Simulation summary

[LAK on r2SCAN geometries] low-density amorphous InGaZnO4 (5.24 g/cm³), O atom (bonded to 2 In and 2 Zn at 2.00 to 2.26 Å), defect-free, quenched sample 2 (remark: such values missed their lab check; a learned potential made the glass): quadrupole coupling C_Q of ¹⁷O = -3.18 MHz